Calculated properties

Formula & Case & Theory & Remark & Result \\
\hline
amorphous In-Ga-Zn-O (In:Ga:Zn = 1:1:2) & H atom (neighbours Zn at 1.68 Å (which has 4 O), Ga at 1.70 Å (4 O); nearest O at 2.47 and 2.51 Å) at interstitial H (charge -1; as H on metal; nearest metals Zn at 1.7 Å, Ga at 1.7 Å, Zn at 2.9 Å, Zn at 3.0 Å and In at 3.3 Å) & HSE06 on r²SCAN geometries & such values missed their lab check, which had only other elements; a learned potential made the glass; usually not the lowest form at this charge; includes a lasting rearrangement of the glass & quadrupole coupling C_Q of ²H 0.049 MHz; field-gradient asymmetry η 0.87 \\
AlN(10$\bar{1}$0) passivated with one NH$_{2}$ group on every outermost Al and one H atom on every outermost N & band of the rock of CH3 bonded to N (mixed with the rock of CH3 bonded to C; the highest in wavenumber of 3 such; 3 modes per cell) at the reacting site after the step N-H* + Hf(NEtMe)4 → N-Hf(NEtMe)3* + HNEtMe, 0.9 nm² cell & r²SCAN+rVV10 & noisy force constants; the product may have lower forms & harmonic wavenumber (intensity-weighted mean) 1233 cm-1 \\
2-atom Ir cluster on the Ru(0001) surface & lowest form found, unreacted with the surface & RPBE & the same calculation in r2SCAN+rVV10 missed its lab check & binding energy per atom against isolated adatoms (positive if bound) 0.16 eV; energy to detach one atom as an isolated adatom 0.31 eV; energy per atom relative to the bulk metal 0.95 eV; binding energy per atom against free atoms (positive if bound) 5.58 eV \\
magnesium monoxide & Cd replacing Mg (CdMg), neutral & PBEsol (partly with r²SCAN force constants) + T-matrix and Boltzmann transport & the same calculation in r2SCAN missed its lab check & lattice thermal conductivity at 300 K (1e17 defects/cm³) 54.2 W/(m K); lattice thermal conductivity at 300 K (1e18 defects/cm³) 53.9 W/(m K); lattice thermal conductivity at 300 K (1e19 defects/cm³) 51.8 W/(m K); lattice thermal conductivity at 300 K (1e20 defects/cm³) 41.3 W/(m K); lattice thermal conductivity at 300 K (1e21 defects/cm³) 19.4 W/(m K) \\